DFT results

* Co (space group P63/mmc), randomly placed interstitial B atoms, 3.1 per 100 lattice sites, begun with parallel moments: LDA on PBEsol geometries mean size of an atom's magnetic moment 1.43 μB, largest size of an atom's magnetic moment 1.58 μB
* CoAl (space group Pm-3m), randomly placed Al vacancies, 11.8 per 100 lattice sites, or 24% of the Al sites, begun with parallel moments: LDA on PBEsol geometries (remark: not fully relaxed) mean size of an atom's magnetic moment 0.15 μB, largest size of an atom's magnetic moment 1.51 μB
* cobalt disilicide (space group Fm3̄m), chemical (antisite) disorder, long-range order parameter S = 0.74 (S = 1 fully ordered, S = 0 fully random), ferromagnetic starting moments: r2SCAN on PBEsol geometries (remark: not fully relaxed; this functional tends to overestimate metals' moments) mean size of an atom's magnetic moment 0.13 μB, largest size of an atom's magnetic moment 1.94 μB
* trinickel aluminide (space group Pm3̄m), vacancies created by randomly removing Al atoms, defect concentration 23% on the Al sublattice, 5.8 per 100 sites overall, FM starting configuration: LDA on PBEsol geometries (remark: any ferromagnetism of this host is weak, and may not be real) mean size of an atom's magnetic moment 0.24 μB, largest size of an atom's magnetic moment 0.60 μB
* copper (space group Fm3̄m), random substitution of copper by molybdenum, 2.9 per 100 host sites, ferromagnetic initial configuration: r2SCAN on PBEsol geometries (remark: this functional tends to overestimate metals' moments; relaxed without spin) mean size of an atom's magnetic moment 0.00 μB, largest size of an atom's magnetic moment 0.40 μB
* titanium monosilicide (space group Pnma), chemical (antisite) disorder, long-range order parameter S = 0.90 (S = 1 fully ordered, S = 0 fully random), ferromagnetic starting moments: LDA on PBEsol geometries (remark: relaxed without spin) mean size of an atom's magnetic moment 0.00 μB, largest size of an atom's magnetic moment 0.00 μB
* yttrium monosilicide (space group Cmcm), vacancies created by randomly removing Si atoms, defect concentration 12% on the Si sublattice, 6.2 per 100 sites overall, FM starting configuration: LDA on PBEsol geometries (remark: relaxed without spin) mean size of an atom's magnetic moment 0.00 μB, largest size of an atom's magnetic moment 0.00 μB